Calculated properties

| Crystal | Space group | Functional | Calculated bandgap [eV] |
|---|---|---|---|
| hexagonal Nb2V3Fe | #194 | r2SCAN+rVV10 | 0.00 |